Simulation summary

When BiRbSe2 (R-3m, rhombohedral) is calculated with r²SCAN, the electronic permittivity by r2SCAN is 8.05.